DFT results

r²SCAN ΔSCF on HSE06 geometries gives an Al atom (bonded to 4 O at 1.72 to 1.93 Å; 2.7 Å from the defect's centre; 5.1 Å into the amorphous Al2O3 from the other interface) at an O vacancy (charge +2; 4.2 Å into the amorphous Al2O3 from the interface) in a stack of a-HfO₂/a-Al₂O₃ stack (remark: atoms' shifts narrowly missed their lab check; one small model of the interface; includes a wider rearrangement of the stack; the frozen core made Al's shifts 12% off in test molecules) an Al 2p CLS vs. the same atom with the defect absent of 0.99 eV.
LAK ΔSCF on r²SCAN geometries gives an Al atom (bonded to 4 O at 1.75 to 1.91 Å and 1 F at 1.81 Å; bonded to the added F; 3.0 Å into the amorphous Al2O3 from the electrode's outer plane) at F on O's site (1.8 Å into the amorphous Al2O3 from the electrode's outer plane) in a stack of amorphous Al₂O₃ layer between (110)-oriented tungsten electrodes with an additional 6.2 oxygen atoms per square nanometre (remark: atoms' shifts narrowly missed their lab check; one small model of the interface; the stack has a lower, rebuilt form; includes a wider rearrangement of the stack; atoms move off their sites; the frozen core made Al's shifts 12% off in test molecules) an Al 2p CLS vs. the same atom with the defect absent of 0.05 eV.
HSE06 ΔSCF on r²SCAN geometries predicts that Al on Ga's site next to In on Ga's site in beta-Ga2O3 [C2/m] (charge 0, on the Ga site with 6 O at 1.94 to 2.07 Å, atom: Al with 6 O at 1.86 to 2.00 Å, part of the defect) (remark: such values missed their lab check, which had only other elements) has an Al 2p core-level binding energy shift relative to substitutional Al on the Ga site in charge state 0 of -0.05 eV.
PBEsol ΔSCF on HSE06 geometries predicts that an Al atom (bonded to 3 O at 1.74 to 1.77 Å and 1 N at 1.81 Å; bonded to the added N; 0.3 Å into the amorphous InGa3Zn2O8 from the interface) at an O vacancy with added NH (charge 0; 0.6 Å into the amorphous Al2O3 from the interface) in a stack of a-Al₂O₃/a-InGa₃Zn₂O₈ stack (remark: atoms' shifts narrowly missed their lab check; one small model of the interface; includes a wider rearrangement of the stack; the frozen core made Al's shifts 12% off in test molecules) has an Al 2p CLS vs. the same atom with the defect absent of -0.28 eV, an initial-state contribution to the Al 2p core-level shift relative to the same atom without the defect of -0.25 eV and a core-hole screening contribution to the Al 2p shift with respect to the same atom in the absence of the defect of -0.03 eV.
HSE06 ΔSCF gives an Al atom (bonded to 3 O at 1.75 to 1.81 Å and 1 In at 2.89 Å; 1.6 Å from the defect's centre; 0.3 Å into the amorphous Al2O3 from the interface) at an O vacancy (charge 0; 0.6 Å into the amorphous In3GaZn2O8 from the interface) in a stack of a-Al₂O₃/a-In₃GaZn₂O₈ stack (remark: atoms' shifts narrowly missed their lab check; one small model of the interface; the frozen core made Al's shifts 12% off in test molecules) an aluminum 2p binding energy minus its average over the interior of the amorphous Al₂O₃ lacking the defect of -0.57 eV.
r²SCAN ΔSCF on HSE06 geometries predicts that an Al atom (bonded to 4 As at 2.44 to 2.47 Å; 3.2 Å from the defect's centre; 3.5 Å into the Al0.25Ga0.75As from the interface) at interstitial H (charge +1; 5.6 Å into the Al0.25Ga0.75As from the interface) in a stack of pseudomorphic Al₀.₂₅Ga₀.₇₅As layer on a GaAs(001) substrate (remark: atoms' shifts narrowly missed their lab check; one small model of the interface; the alloy is an ordered stand-in; the frozen core made Al's shifts 12% off in test molecules) has an Al 2p CLS vs. the same atom with the defect absent of 0.30 eV.
r²SCAN ΔSCF on HSE06 geometries gives an Al atom (bonded to 4 O at 1.75 to 1.84 Å; 2.2 Å from the defect's centre; 4.1 Å into the amorphous Al2O3 from the interface at the Ga face (0001) of Al0.25Ga0.75N) at an O vacancy (charge +2; 3.6 Å into the amorphous Al2O3 from the interface at the Ga face (0001) of Al0.25Ga0.75N) in a stack of Al₂O₃/Al₀.₂₅Ga₀.₇₅N(0001) interface (remark: atoms' shifts narrowly missed their lab check; one small model of the interface; the glass has partly ordered; includes a wider rearrangement of the stack; the frozen core made Al's shifts 12% off in test molecules; includes this model's interface dipole) a ΔBE(Al 2p) vs. the interior average of defect-free Al₀.₂₅Ga₀.₇₅N of 2.62 eV.
PBEsol ΔSCF on r²SCAN geometries gives the vacancy-H pair (Va_Al–Hᵢ) in rhombohedral perovskite lanthanum aluminate (charge -2, atom: Al with 6 O at 1.81 to 1.93 Å, 3.8 Å from the defect) (remark: such values missed their lab check, which had only other elements) an Al 2p core-level shift (CLS) referenced to the ideal bulk crystal of -0.49 eV.
LAK ΔSCF on r²SCAN geometries gives an Al atom (bonded to 5 O at 1.79 to 2.01 Å and 1 Cl at 2.49 Å; bonded to the added Cl; 3.5 Å into the amorphous Al2O3 from the electrode's outer plane) at interstitial Cl (2.2 Å into the amorphous Al2O3 from the electrode's outer plane) in a stack of amorphous Al₂O₃ layer between (110)-oriented molybdenum electrodes with an additional 6.2 oxygen atoms per square nanometre (remark: atoms' shifts narrowly missed their lab check; one small model of the interface; the stack has a lower, rebuilt form; includes a wider rearrangement of the stack; the shift's zero is unsure by a few tenths of an eV; the frozen core made Al's shifts 12% off in test molecules) a ΔBE(Al 2p) vs. the defect-free a-Al₂O₃ average at 3–5.5 Å from the metal of 0.01 eV.
PBEsol ΔSCF on r²SCAN geometries gives an Al atom (bonded to 11 Ti at 2.81 to 2.97 Å; 3.1 Å from the defect's centre; 4.1 Å into the electrode from the electrode's other outer plane) at a Ti vacancy (4.1 Å into the electrode from the electrode's outer plane) in a stack of Ti₃AlC(001)/monoclinic HfO₂(001)/Ti₃AlC(001) (remark: atoms' shifts narrowly missed their lab check; one small model of the interface; the stack's own moments are left out; the frozen core made Al's shifts 12% off in test molecules) an Al 2p CLS vs. the same atom with the defect absent of -0.27 eV, an initial-state contribution to the Al 2p core-level shift relative to the same atom without the defect of -0.23 eV and a core-hole screening contribution to the Al 2p shift with respect to the same atom in the absence of the defect of -0.04 eV.
PBEsol ΔSCF on r²SCAN geometries gives the Al-Cu pair (Al_Hf–Cuᵢ) in monoclinic hafnium oxide (charge 0, atom: Al with 5 O at 1.79 to 2.04 Å and 1 Cu at 2.42 Å, part of the defect) (remark: such values missed their lab check, which had only other elements) an Al 2p core-level binding energy shift relative to substitutional Al on the Hf site in charge state -1 of -0.02 eV.
PBEsol ΔSCF on HSE06 geometries gives an Al atom (bonded to 4 O at 1.75 to 1.91 Å; 3.1 Å from the defect's centre; 1.8 Å into the amorphous Al2O3 from the interface) at an O vacancy with added 2 H (charge +4; 2.0 Å into the amorphous Al2O3 from the interface) in a stack of a-Al₂O₃/a-SiO₂ stack (remark: atoms' shifts narrowly missed their lab check; one small model of the interface; includes a wider rearrangement of the stack; an unsure alignment; atoms move off their sites; the passivant doesn't stay bonded at the defect; the frozen core made Al's shifts 12% off in test molecules) an Al 2p CLS vs. the same atom with the defect absent of 3.39 eV, an initial-state contribution to the Al 2p core-level shift relative to the same atom without the defect of 3.45 eV and a core-hole screening contribution to the Al 2p shift with respect to the same atom in the absence of the defect of -0.06 eV.
HSE06 ΔSCF on r²SCAN geometries gives C on As's site next to a vacancy of As in zinc-blende AlAs [F-43m] (charge +2, atom: Al with 1 C at 1.95 Å and 2 As at 2.46 Å, 1.9 Å from the defect) (remark: such values missed their lab check, which had only other elements; one k-point can split like atoms by about 0.3 eV) an Al 2p core-level shift (CLS) referenced to the ideal bulk crystal of 1.12 eV.
r²SCAN ΔSCF predicts that the F-La pair (F_O–La_Al) in α-alumina [No. 167] (charge +1, atom: Al with 5 O at 1.80 to 1.95 Å and 1 F at 2.00 Å, 2.0 Å from the defect) (remark: such values missed their lab check, which had only other elements) has an Al 2p core-level shift (CLS) referenced to the ideal bulk crystal of 0.74 eV, an initial-state term of ΔEB(Al 2p) (defective minus perfect crystal) of 0.71 eV and a final-state term of the Al 2p CLS (referenced to the defect-free bulk) of 0.03 eV.
HSE06 ΔSCF predicts that an Al atom (bonded to 3 O at 1.74 to 1.81 Å and 1 Al at 2.69 Å; 1.5 Å from the defect's centre; 0.9 Å into the amorphous Al2O3 from the interface) at an O vacancy (charge 0; 1.9 Å into the amorphous Al2O3 from the interface) in a stack of amorphous Al₂O₃ on the (001) surface of bixbyite In₂O₃ (remark: atoms' shifts narrowly missed their lab check; one small model of the interface; the frozen core made Al's shifts 12% off in test molecules) has an aluminum 2p binding energy minus its average over the interior of the amorphous Al₂O₃ lacking the defect of -1.95 eV.
HSE06 ΔSCF on r²SCAN geometries predicts that the Al-Y pair (Al_Zr–Y_Hf) in HZO [No. 7] (polar orthorhombic phase, Hf and Zr in alternate (001) planes, charge 0, atom: Al with 6 O at 1.84 to 2.08 Å, part of the defect) (remark: such values missed their lab check, which had only other elements) has an Al 2p core-level binding energy shift relative to substitutional Al on the Hf site in charge state -1 of 0.16 eV.